| compound | case | functional | remark | result |
|---|---|---|---|---|
| two-atom system of uncharged Br and Pb in free space | lowest electronic state found, relative to the separate atoms | scalar-relativistic r²SCAN | not checked against measurements | interaction energy at a separation of 0.8 Å 655.9 eV; interaction energy at a separation of 0.9 Å 404.8 eV; interaction energy at a separation of 1 Å 254.2 eV |
| Si(100) 2×1 with both atoms of every dimer bearing one Cl | etch step (*Si)2(*SiCl)Si• + CH3Cl(g) → (*Si)2(*SiCl)SiCl + CH3(g) (the dangling bond taking Cl from CH3Cl), 1.18 nm² cell | rev-vdW-DF2//r²SCAN+rVV10 | r2SCAN+rVV10 missed its lab check on barriers; semilocal DFT tends to lower or remove radicals' barriers | ΔE‡ relative to the adsorbed state 0.21 eV; energy of the TS referenced to the separated reactants -0.07 eV; reverse activation barrier relative to the adsorbed products 0.36 eV; largest cumulative energy rise from any state to a later one on the reaction and desorption pathway 0.21 eV |
| gas-phase reaction V(NMe2)4 + HF → VF(NMe2)3 + HNMe2 | - | ωB97M-V//PBE0-D3(BJ) | not checked against measurements; the reactants first form a complex; the barrier from the reactants' complex may be much higher | HTS − ΣH(separated reactants) at 298 K, one step -34.1 kJ mol⁻¹; one-step Gibbs free energy barrier at 298 K and 1 bar relative to the separated reactants 11 kJ mol⁻¹; one-step Gibbs free energy barrier at 500 K and 1 bar relative to the separated reactants 41 kJ mol⁻¹; one-step Gibbs free energy barrier at 700 K and 1 bar relative to the separated reactants 71 kJ mol⁻¹ |
| (In, Mo) co-doped anatase TiO2 (2 In_Ti + 1 Mo_Ti in 8 f.u.) | lowest arrangement found, stress-free, space group P1, the ideal anatase cell's axes a ≤ b | PBEsol | not checked against measurements | lattice parameter a 3.796 angstrom; b-axis lattice constant 3.803 angstrom; unit-cell edge length c 10.235 angstrom; cell volume divided by the number of formula units 36.92 Å3; largest absolute difference between a cell angle and 90° 1.4 degrees |
| a-InGaZnO4 model prepared by cooling at 3 K/ps | Zn atom (bonded to 5 O; to 4 O without the defect; 2.77 Å from the defect) at interstitial H (charge -1; as a hydroxyl; nearest metals In at 2.5 Å, In at 2.5 Å, In at 2.7 Å, Zn at 2.8 Å and Zn at 2.8 Å) | HSE06 on r²SCAN geometries | such values missed their lab check; a learned potential made the glass; it may ionize in a larger cell; metals trap two of the electrons, and in HSE06 such forms are almost never as stable as charge +1; includes a lasting rearrangement of the glass | C_Q (e²qQ/h) of ⁶⁷Zn -18.3 MHz |
| Fd-3m Si with [As_Si] = 1.5×10²¹ cm⁻³ (3.12% of lattice sites) | periodic array of neutral dopants, at the undoped r2SCAN lattice, no spin-orbit coupling | r²SCAN | not checked against measurements | doping-induced valence band edge shift (aligned at the host cores) -0.100 eV; unfolded weight at the valence band edge Ev 98 %; As share of the VB edge 3.2 %; conduction-band shift ΔEc relative to the undoped crystal, aligned at the host cores -0.110 eV; retained spectral weight at the conduction band minimum (CBM) 94 %; percentage contribution of arsenic to the conduction band minimum (CBM) 7.0 % |
| AlB2-type TiB2 | r2SCAN structure | PBEsol + Boltzmann transport with a constant mean free path | not checked against measurements | relative resistivity change in a transverse magnetic field (orbital effect, averaged over three axes, B times mean free path of 100 T nm) 2.8 %; relative resistivity change in a transverse magnetic field (orbital effect, averaged over three axes, B times mean free path of 1000 T nm) 100 %; longitudinal Lorentz-force magnetoresistance Δρ/ρ0 (three-axis mean, B × mean free path = 100 T nm) 2.2 %; longitudinal Lorentz-force magnetoresistance Δρ/ρ0 (three-axis mean, B × mean free path = 1000 T nm) 52 % |
| Si0.5Ge0.5(100)-(2×1), with one H on each dimer atom | etch step (*Si)2(*SiH)GeH + HF(g) → (*Si)2GeHF + *SiH2 (HF breaking the Ge-Si dimer bond), at a site where one Ge atom starts bonded to H at 1.54, Si at 2.40, Si at 2.41, Si at 2.44 Å, 1.22 nm² cell | r²SCAN+rVV10 | not checked against measurements; one random arrangement of the alloy | adsorption energy before reaction (negative if bound) -0.17 eV; reaction energy from the separated reactants to the product -0.43 eV |
| aqueous etch step in which H2O, aided by the H2PO4⁻ ion, breaks the Si-O bond of the SiO2 model cluster SiF3-OSiH3 | 3 further explicit waters, etchant at 1 mol/L, associative path | LC-ωPBE-D3(BJ)/SMD//B3LYP-D4 | this method missed its lab check; in ωB97M-V/SMD it lies below a neighboring minimum, so is no barrier from that side | ΔG(separated reactants → TS2) at 25 °C with 2 H transfers in TS2 -5.1 kJ mol⁻¹; Gibbs free energy of TS3 (H transfer) relative to the separated reactants at 25 °C 5.5 kJ mol⁻¹ |
| α-GaN | pair made of a hydrogen interstitial and an oxygen substitutional on nitrogen, charge 0, Cs symmetry, atom: the defect's O, with 4 Ga and 1 H as neighbours | r²SCAN | - | highest local vibrational mode (LVM) frequency with only this atom allowed to move 538 cm⁻¹; Einstein wavenumber along the intermediate principal axis (all other atoms fixed) 491 cm⁻¹; Einstein wavenumber along the softest principal axis (all other atoms fixed) 314 cm⁻¹ |
| zb-Al0.75Sc0.25N:Ge with Ge on 12.5% of cation sites and compensating cation vacancies on 4.17% | stress-free, one quasi-random Al28Sc12Ge6N48 cell | LDA | not checked against measurements | lattice parameter a 4.475 angstrom |
| Zr-substituted rutile TiO2 (5 Zr_Ti per 8-f.u. cell) | one quasi-random cell, stress-free, space group Imm2, the ideal rutile cell's axes a ≤ b | PBEsol | the same calculation in PBEsol on the r2SCAN+rVV10 structure missed its lab check | optical relative permittivity parallel to a 5.49; ion-clamped dielectric constant along b 5.49; optical permittivity ε∞ along c 6.41 |
| GaH(PH3) → Ga(PH3) + H (gas phase) | - | B2GP-PLYP-D3(BJ)//ωB97X-D3(BJ) | not checked against measurements | bond dissociation energy at 0 K 2.72 eV |
| Sn_Ga-H complex near the a-SiO2/a-InGaZnO4 interface | 6.3 Å into the amorphous InGaZnO4 from interface 1 | HISS | one site in one model; an unsure charge correction; not checked against measurements | passivation energy with respect to molecular H2 for EF at midgap of amorphous InGaZnO4 (exothermic < 0) -1.87 eV |
| bilayer heterojunction with a WS2 top layer and a polar CuGaP2Se6 bottom layer | 2×2 on 1×1 cells, the polar layer strained to fit, the polar layer's dipole away from WS2, which lies on its side without the Cu | rev-vdW-DF2 with spin-orbit coupling | not checked against measurements | theoretical energy band gap 0.73 eV |
| amorphous SiO2 bearing 4.1 silicon-bound CH3 groups per square nanometer | intact adsorbed Sn(NMe2)4, coverage 0.69 per nm² | r²SCAN on r²SCAN+rVV10 geometries | one small patch, and a learned potential made the glass | vacuum-level shift upon adsorption (vs. the adsorbate-free surface) 0.05 eV |